Simulation summary

With HSE06 on r2SCAN geometries, we obtain for an O atom (bonded to 1 In and 2 Ga; 3.10 Å from the defect) at an O vacancy holding two H (charge 0; as two H on metals; the missing O was bonded to 2 In and 2 Zn; nearest metals In at 1.9 Å, In at 2.2 Å, Zn at 2.3 Å, Zn at 2.3 Å and Ga at 3.4 Å) in low-density non-crystalline InGaZnO4 (mass density 5.24 g/cm³) (remark: such values missed their lab check; a learned potential made the glass) a ¹⁷O QCC (C_Q) of 5.27 MHz. Calculations on a Zn atom (bonded to 4 O; 4.00 Å from the defect) at an O vacancy holding two H (charge 0; as two H on metals; the missing O was bonded to 2 In and 2 Zn; nearest metals Zn at 1.8 Å, In at 2.2 Å, In at 2.4 Å, Zn at 3.0 Å and Ga at 3.4 Å) in amorphous InGaZnO_x (In/Ga/Zn molar ratio 1/1/2) with HSE06 on r2SCAN geometries (remark: such values missed their lab check; a learned potential made the glass) yield a zinc-67 quadrupolar coupling C_Q of -7.2 MHz. Calculations on Ir(acac)(CO)2 + BCl3 → IrCl(CO)2 + BCl2OC(CH3)(CHC(CH3)(O)) (ligand exchange, gas phase) (acac: acetylacetonate) with ωB97M-V//ωB97X-D3(BJ) (remark: not checked against measurements) yield an enthalpy of reaction at 298 K of -10.1 kJ/mol, a free enthalpy of reaction Δ_rG at 100 °C and 1 bar of -19.5 kJ/mol, a free enthalpy of reaction Δ_rG at 200 °C and 1 bar of -22.0 kJ/mol, a free enthalpy of reaction Δ_rG at 300 °C and 1 bar of -24.4 kJ/mol and a free enthalpy of reaction Δ_rG at 400 °C and 1 bar of -26.9 kJ/mol. Calculations on substitutional Mg on the Si site 0.6 Å below the Ni-terminated δ-Ni2Si(100) surface (shortest axis b, longest axis c) with RPBE on rescaled rev-vdW-DF2 geometries (remark: the same calculation in rev-vdW-DF2 missed its lab check on pure metals; the clean slab may be magnetic) yield an E_f(Mg_Si) with respect to solid Mg and Si of 1.36 eV. Calculations on the reaction Si-H* + Si2H6 → Si-SiH3* + SiH4 on H-terminated Si(110) (one H per top-layer Si atom) (lateral cell area 1.25 nm², under 10 Pa of gas) with transition-state theory on rev-vdW-DF2//r2SCAN+rVV10 (remark: not checked against measurements) yield an Arrhenius activation energy for desorption of the gaseous product at 250 °C of 0.06 eV and a log10 k_des (k_des in s⁻¹) for the gaseous product at 250 °C of 12.7. With transition-state theory on HSE06-D3(BJ)//r2SCAN+rVV10, we obtain for HfCl4 adsorbed on a full inhibitor layer of ethanethiol (bound by EtSH + OH* → C2H5S* + H2O; 3.3 per nm²), less one molecule per cell, on amorphous HfO2 film surface with an areal OH density of 6.7/nm² (lateral cell area 1.19 nm², under 10 Pa of gas) (remark: not checked against measurements; one patch of a glass that a learned potential made; with estimated vibrations) a log10 of the equilibrium site occupancy (fraction of sites) by the intact molecule at 250 °C, neglecting reactions of 0.0. Calculations on the first intermediate in the aqueous cleavage of the Si-O bond of Si(OSiH3)3-OH (a cluster model of SiO2) by HF2⁻ with NH4⁺ (3 further explicit waters, etchant at 1 mol/L, its parts already together, associative path; at this point: adduct) with B3LYP-D4/C-PCM yield a Si-O bond distance (bond to the leaving group) of 1.674 Å, a Si–F bond distance (new bond) of 1.751 Å and an angle θ between the newly formed bond and the bond to the leaving group (LG) of 89 degrees. Calculations on the reaction HfCp(NMe2)3 → Hf(C5H5)(NMe2)2* + NMe2* (HfCp(NMe2)3 = (cyclopentadienyl)tris(dimethylamido)hafnium) at a full inhibitor layer of 1-octanethiol (bound by OctSH → C8H17S* + ½ H2; 6.1 per nm²) on clean (111) surface of copper (lateral cell area 1.48 nm², under 10 Pa of gas) with transition-state theory on r2SCAN+rVV10 (remark: not checked against measurements; a surface atom is drawn up, over an unknown barrier; from a constrained structure, not a true saddle; its electronic state is in doubt; with estimated vibrations) yield an Arrhenius activation energy of the reaction from the adsorbed state at 250 °C of 4.69 eV, a log10 of the first-order pre-exponential factor for reaction of the adsorbed species in s⁻¹ at 250 °C of 9.8, a decadic logarithm of the rate coefficient in s⁻¹ for reaction out of the adsorbed state at 250 °C of -35.4 and a log10 of the reaction probability at 250 °C of -51.0. Calculations on the reaction O-H* + MoO2Cl2 → O-MoO2Cl* + HCl at a full inhibitor layer of pivalic acid (bound by tBuCOOH + OH* → C5H9O2* + H2O; 3.6 per nm²) on amorphous Al2O3 film surface with an areal OH density of 7.2/nm² (lateral cell area 1.11 nm², under 10 Pa of gas) with transition-state theory on rev-vdW-DF2//r2SCAN+rVV10 (remark: not checked against measurements; a higher saddle may lie on the way; from a constrained structure, not a true saddle; one patch of a glass that a learned potential made; the slab has a lower form; the true top may be higher; with estimated vibrations) yield an Arrhenius activation energy of the reaction from the adsorbed state at 400 °C of 2.81 eV, a decadic logarithm of the rate coefficient in s⁻¹ for reaction out of the adsorbed state at 400 °C of -8.7 and a log10 of the reaction probability at 400 °C of -24.1. With DFT (r2SCAN), we obtain for a metal–insulator–metal stack of a-SiO2 between TiN(001) electrodes, with 1.7 more O atoms per nm² (interface number 1) (remark: one small model of the interface; the same calculation in HSE06 failed its lab check) an electron Schottky barrier height at the metal/oxide interface of 2.47 eV. With DFT (r2SCAN), we obtain for the (Zr_Si–C_O) defect complex in quartz (SiO2) (P3_221) (charge +2, C1 symmetry, atom: the defect's C, with 1 O, 1 Si and 1 Zr as neighbours) a largest eigenvalue of the on-site force-constant matrix (all other atoms held fixed) of 69.3 eV/Å², an on-site IFC (intermediate axis, other atoms fixed) of 15.9 eV/Å² and a minimum principal value of the onsite force-constant tensor Φ_ii (all other atoms clamped) of 8.58 eV/Å². Calculations on the ionizing electron–InCl3(CO) collision producing InCl3 + CO⁺ + 2e in the gas phase with r2SCAN-D4//ωB97X-D3(BJ) (remark: not checked against measurements) yield a reaction threshold energy from thermochemistry at 0 K of 14.21 eV. Calculations on a Ga atom (with a share of the trapped electrons; neighbours O at 1.95, 2.03 and 2.03 Å; nearest metal Zn at 2.50 Å; 2.89 Å from the defect) at interstitial H (charge -1; as a hydroxyl; nearest metals Zn at 2.5 Å, In at 2.7 Å, In at 2.8 Å, Ga at 2.9 Å and Zn at 2.9 Å) in amorphous InGaZnO_x (In/Ga/Zn molar ratio 2/2/1) with HSE06 on r2SCAN geometries (remark: such values missed their lab check; a learned potential made the glass; it may ionize in a larger cell; metals trap two of the electrons, and in HSE06 such forms are almost never as stable as charge +1; includes a lasting rearrangement of the glass) yield a C_Q(⁷¹Ga) of -23.7 MHz and an asymmetry parameter η of the electric field gradient tensor of 0.77. With ωB97M-V//ωB97X-D3(BJ), we obtain for gaseous HfCpF⁻ (anion of: (cyclopentadienyl)fluorohafnium) a ground-state 2S + 1 value of 2. Calculations on the gas-phase dissociative electron attachment e⁻ + NbF3 → NbF2 + F⁻ with PBE0-D3(BJ)//ωB97X-D3(BJ) (remark: not checked against measurements; a ground state's spin is unsure) yield a reaction threshold energy from thermochemistry at 0 K of 2.36 eV. Calculations on gaseous HfCl(NH3) (name: amminechlorohafnium) with r2SCAN-D4//ωB97X-D3(BJ) (remark: not checked against measurements; a ground state's spin is unsure; more diffuse functions might bind the anion more) yield an adiabatic electron affinity of 0.31 eV and a vertical detachment energy of the anion of 0.30 eV.